Calculated properties

Compound  Case  Functional  Remark  Gibbs adsorption energy within the harmonic approximation at 200 °C and 10 Pa [eV]  Gibbs adsorption energy within the harmonic approximation at 300 °C and 10 Pa [eV]  Gibbs adsorption energy within the harmonic approximation at 400 °C and 10 Pa [eV]
CH<sub>3</sub>NCCH<sub>2</sub> on Si-terminated RhSi(011) (MnP prototype, axes b < a < c)  -  RPBE//rev-vdW-DF2  the same calculation in rev-vdW-DF2 missed its lab check on binding energies  0.23  0.53  0.82
SiF<sub>3</sub>CH<sub>3</sub>/Ir(111) adsorption system  -  optB88-vdW//rev-vdW-DF2  the same calculation in rev-vdW-DF2 missed its lab check on binding energies  0.73  0.95  1.17
AlCl/Rh(211) adsorption system  -  rev-vdW-DF2  this method missed its lab check on binding energies  -2.86  -2.63  -2.39
CH<sub>3</sub>NC(CH<sub>3</sub>)NCH<sub>2</sub> adsorbed on the Al/Co termination of CoAl(110)  -  optB88-vdW//rev-vdW-DF2  the same calculation in rev-vdW-DF2 missed its lab check on binding energies  -1.34  -1.01  -0.68
adsorbed NH<sub>3</sub> on β-phase Mo<sub>2</sub>N(001) with a mixed Mo–N termination  -  r²SCAN+rVV10//rev-vdW-DF2  the same calculation in rev-vdW-DF2 missed its lab check on binding energies; the program warned about an electronic state  -0.23  -0.01  0.20
CH4 adsorbed on Si-terminated PtSi(011) (axes b < a < c)  -  r²SCAN+rVV10//rev-vdW-DF2  the same calculation in rev-vdW-DF2 missed its lab check on binding energies  0.67  0.82  0.98
CH2NH adsorbed on Si-terminated IrSi(011) (axes b < a < c)  -  optB88-vdW//rev-vdW-DF2  the same calculation in rev-vdW-DF2 missed its lab check on binding energies  -0.25  0.03  0.30
SiH<sub>2</sub>F<sub>2</sub> adsorbed on the Ni/Si termination of NiSi(111)  -  rev-vdW-DF2  this method missed its lab check on binding energies  0.82  1.03  1.24
Al(CH3CH(CH2)CH3)2(iPr-amd) adsorbed on Al/Ni-terminated NiAl(110)  iPr-amd: N,N'-diisopropylacetamidinate  rev-vdW-DF2  this method missed its lab check on binding energies  0.38  0.68  0.98
CO<sub>2</sub> adsorbed on the Hf/N termination of HfN(100)  -  optB88-vdW//rev-vdW-DF2  the same calculation in rev-vdW-DF2 missed its lab check on binding energies; the program warned about an electronic state  -0.67  -0.43  -0.20
SiH<sub>3</sub>I on the Si/Ti-terminated C54 TiSi<sub>2</sub>(131) surface (a < b < c setting)  -  RPBE//rev-vdW-DF2  the same calculation in rev-vdW-DF2 missed its lab check on binding energies; some starts fell apart, so it may be short-lived  0.45  0.70  0.95
CO<sub>2</sub>/W(110) adsorption system  -  RPBE//rev-vdW-DF2  the same calculation in rev-vdW-DF2 missed its lab check on binding energies  0.48  0.73  0.98
HN(CH<sub>3</sub>)<sub>2</sub>/Mo(111) adsorption system  -  rev-vdW-DF2  this method missed its lab check on binding energies  -0.08  0.15  0.39
Mo(C<sub>6</sub>H<sub>6</sub>)<sub>2</sub> on Si-terminated hexagonal MoSi<sub>2</sub>(10-11)  -  optB88-vdW//rev-vdW-DF2  the same calculation in rev-vdW-DF2 missed its lab check on binding energies  -0.07  0.17  0.42
Ru(chd)(CO)3 adsorbed on Ru(10-11)  chd: 1,3-cyclohexadiene  r²SCAN+rVV10//rev-vdW-DF2  the same calculation in rev-vdW-DF2 missed its lab check on binding energies; some starts fell apart, so it may be short-lived  -3.78  -3.45  -3.13
Br_ad on the Si-terminated (112) facet of tetragonal WSi<sub>2</sub>  -  RPBE//rev-vdW-DF2  the same calculation in rev-vdW-DF2 missed its lab check on binding energies  -1.95  -1.75  -1.55
CoF2 adsorbed on Co(0001)  -  r²SCAN+rVV10//rev-vdW-DF2  the same calculation in rev-vdW-DF2 missed its lab check on binding energies  -1.40  -1.14  -0.89
Al(CH<sub>2</sub>CHCH<sub>2</sub>)Cl<sub>2</sub> adsorbed on the Al/Ir termination of IrAl(110)  -  rev-vdW-DF2  this method missed its lab check on binding energies  -1.36  -1.05  -0.74
CH3NCH2 adsorbed on Si-terminated NiSi2(111)  -  r²SCAN+rVV10//rev-vdW-DF2  the same calculation in rev-vdW-DF2 missed its lab check on binding energies  -0.17  0.10  0.36
SiH3N(C(CH3)(NCH3))(CH3) adsorbed on Ru/Si-terminated CsCl-type RuSi(110)  -  optB88-vdW//rev-vdW-DF2  the same calculation in rev-vdW-DF2 missed its lab check on binding energies; some starts fell apart, so it may be short-lived  -0.68  -0.37  -0.05
PtO/Pt(111) adsorption system  -  RPBE//rev-vdW-DF2  the same calculation in rev-vdW-DF2 missed its lab check on binding energies  -1.95  -1.69  -1.44
vtms adsorbed on Al-terminated θ-CuAl2(001)  vtms: vinyltrimethylsilane, SiC5H12  optB88-vdW//rev-vdW-DF2  the same calculation in rev-vdW-DF2 missed its lab check on binding energies  -0.21  0.08  0.36
SiH3N(CH3)2 adsorbed on Si-terminated TiSi(210) (axes b < c < a)  -  optB88-vdW//rev-vdW-DF2  the same calculation in rev-vdW-DF2 missed its lab check on binding energies  -0.14  0.15  0.45
SiH<sub>3</sub>Br adsorbed on the Si-terminated Mo<sub>5</sub>Si<sub>3</sub>(110) surface  -  rev-vdW-DF2  this method missed its lab check on binding energies  -0.13  0.13  0.38
SiCl3OH adsorbed on Si-terminated Mo3Si(110)  -  r²SCAN+rVV10//rev-vdW-DF2  the same calculation in rev-vdW-DF2 missed its lab check on binding energies  0.64  0.90  1.16
AlCpCl2 adsorbed on Al/Sc-terminated Al3Sc(111)  -  RPBE//rev-vdW-DF2  the same calculation in rev-vdW-DF2 missed its lab check on binding energies; some starts fell apart, so it may be short-lived  0.72  0.98  1.24
Al(dmap)(CH3)2 adsorbed on Cu(111)  dmap: 1-dimethylamino-2-propoxide  r²SCAN+rVV10//rev-vdW-DF2  the same calculation in rev-vdW-DF2 missed its lab check on binding energies  0.13  0.41  0.68
TiI3 on the Al-terminated (110) surface of Al3Ti  -  RPBE//rev-vdW-DF2  the same calculation in rev-vdW-DF2 missed its lab check on binding energies  -0.36  -0.07  0.20
HCN/ScSi(010) (Sc/Si-terminated, axis convention c < a < b)  -  optB88-vdW//rev-vdW-DF2  the same calculation in rev-vdW-DF2 missed its lab check on binding energies  -0.68  -0.43  -0.19
CH<sub>3</sub> adsorbed on the Co/Si termination of CoSi<sub>2</sub>(110)  -  RPBE//rev-vdW-DF2  the same calculation in rev-vdW-DF2 missed its lab check on binding energies  -0.56  -0.32  -0.08
SiH3F adsorbed on Co/Si-terminated CoSi(100)  -  rev-vdW-DF2  this method missed its lab check on binding energies; some starts fell apart, so it may be short-lived  -0.01  0.23  0.46
NO adsorbed on the Si-terminated TaSi<sub>2</sub>(10-12) surface  -  optB88-vdW//rev-vdW-DF2  the same calculation in rev-vdW-DF2 missed its lab check on binding energies; the surface itself rearranges  -1.74  -1.48  -1.22